| Formula | Symmetry | Functional | Density of states within about 0.2 eV of the Fermi level [states/eV per atom] |
|---|---|---|---|
| Al4MgRh5 | P4/mmm | DFT (r2SCAN) | 0.173 |